Calculated properties

With DD-PBE0 on HSE06 geometries, we obtain for the S-Hf pair (S<sub>N</sub>–Hf<sub>Al</sub>) in wurtzite AlN (space group No. 186) (charge 0, spin 1, about C3v symmetry, nucleus: Al with 4 N at 1.89 to 1.93 Å, 4.39 Å from the atom with the most spin) a quadrupole coupling constant C<sub>Q</sub>(²⁷Al) of 4.30 MHz and a N↑ − N↓ in the atom's Voronoi cell of 0.009 electrons. With DD-PBE0 on HSE06 geometries, we obtain for Ir at the Al position in sapphire (Al<sub>2</sub>O<sub>3</sub>) (charge +1, spin 1/2, about C3 symmetry, nucleus: Al with 6 O at 1.84 to 1.99 Å, 3.57 Å from the atom with the most spin, mean of 3 alike) a quadrupole coupling constant C<sub>Q</sub>(²⁷Al) of 2.80 MHz and a N↑ − N↓ in the atom's Voronoi cell of 0.001 electrons.